Simulation summary

Compound, Symmetry, System, Functional, Remark, Result
ZnAlAsSe, R3m, "(11-20) surface, 4.0 Å thick layer", DFT-PBEsol, -, theoretical band gap 2.4 eV
Ti2Ru3Ni2Al3, P4mm, "(110) surface, 8.5 Å thick layer", DFT-HSE06, -, density of electronic states g(E) within roughly 0.2 eV on either side of the Fermi level 0.332 states/eV per atom
NaAgC2N2, R-3m, -, DFT-HSE06, -, theoretical max. energy gap near EF 3.675 eV; theoretical HOMO-LUMO energy gap ΔEHL 3.675 eV
MoRuGe4, P21/m, "(100) surface, 18.9 Å thick layer", DFT-r2SCAN, -, density of electronic states g(E) within roughly 0.2 eV on either side of the Fermi level 0.349 states/eV per atom
zirconium diselenide, P4/nmm, "Se-site Sb (SbSe) (8-fold site), site fraction 1/16", DFT-HSE06, -, theoretical HOMO-LUMO energy gap ΔEHL 0.000 eV
BeZn5S3Se3, Cm, "neutral Be interstitial, 36-atom cell, from the pure elements", DFT-HSE06, -, energy of formation 3.2 eV
Ru2Al3, I4/mmm, -, DFT-r2SCAN, -, mean atomic volume 14 Å³ per atom
HfTiNi2Si2, Pmn21, "(100) surface, 7.4 Å thick layer", DFT-r2SCAN, -, nearest-neighbor distance averaged over all atoms 2.369 Å; film thickness (nucleus to nucleus) 5.921 Å; closest atom–atom distance 2.265 Å
Y6ScInN8, P2/m, "O substituting for N (site 3 of 4), 1 in 16", DFT-r2SCAN, -, unit-cell edge length a 5.898 Å; unit cell dimension b 3.414 Å; lattice constant c 11.26 Å; ⟨d⟩ from the doped site to its 6 NNs 2.438 Å; relative change in volume per atom -0.328 %
LiInI4O12, -, "I-site Sn (SnI) (site 2 of 2) in a sheet, site fraction 1/8", HISS, doubtful, electron affinity 4.7 eV
ordered Ir2Si0.25Ge0.75, Pm, -, DFT-HSE06, -, mean atomic volume 14 Å³ per atom
IrRh2In4, R-3m, -, MACE-MPA-0 (machine-learned potential), -, C44 42.77 GPa; Hill-averaged Poisson ratio 0.309; longitudinal wave velocity of the polycrystalline aggregate 4.093 km/s; transverse sound velocity vt of the polycrystalline aggregate 2.152 km/s; elastic-constant Debye temperature TD 269.0 K
Ta6Mo, I4/mmm, "(101) surface, 9.6 Å thick layer", DFT-HSE06, -, theoretical band gap 0.0 eV
calcium fluoride, Fm-3m, "Ca-site K (KCa), 12.5% K doping", DFT-HSE06, -, theoretical HOMO-LUMO energy gap ΔEHL 0.000 eV
PbSnTe2, Amm2, "Sn-site Ga (GaSn), site fraction 1/6", r2SCAN+rVV10, -, unit-cell edge length a 4.561 Å; unit cell dimension b 4.512 Å; lattice constant c 12.60 Å; ⟨d⟩ from the doped site to its 5 NNs 3.049 Å; relative change in volume per atom -1.212 %
ordered Sc3Ga0.25Al0.75, P4/mmm, "neutral Sc self-interstitial (Sc_{i}), supercell of 32 atoms", DFT-PBEsol, -, density of electronic states g(E) within roughly 0.4 eV on either side of the Fermi level 1.195 states/eV per atom
CaCu2AlS4, I-42m, "Al-site Cd (CdAl), site fraction 1/4", r2SCAN+D3(BJ)-ATM, -, ΔE_sub 2.6 eV
HgZn3SeTe3, Amm2, "Zn-site Al (AlZn) (next to 1 Se and 3 Te), site fraction 1/12", MACE-MPA-0+D3(BJ) (machine-learned potential), -, ΔE_sub 0.3 eV
In6AlP3As4, Cm, "neutral In vacancy defect (VIn) (site 4 of 6), 42-atom cell, chemical potentials of the pure elements", r2SCAN+rVV10+SOC, doubtful: it includes the strain energy of another functional's geometry, energy of formation 2.0 eV
W4Sn2TeS7Se4, P1, intermediate pair, r2SCAN+rVV10, -, unit-cell edge length a 9.227 Å; unit cell dimension b 9.466 Å; lattice constant c 9.454 Å; minimum Te–Te separation 3.818 Å
Mg3Cd3S4Te2, Cm, "neutral Mg self-interstitial (Mg_{i}), 36-atom cell, chemical potentials of the pure elements", BLYP, doubtful: it includes the strain energy of another functional's geometry, energy of formation 1.1 eV
hafnium diantimonide, P4/nmm, "Hf-site Ta (TaHf), site fraction 1/8", DFT-r2SCAN, -, density of electronic states g(E) within roughly 0.4 eV on either side of the Fermi level 0.326 states/eV per atom
In2Ga2S5Se, C2, -, sX-LDA, -, theoretical Eg^dir 0.697 eV
Hf5ZrSe8, P1, -, DFT-PBEsol, -, mean atomic volume 21 Å³ per atom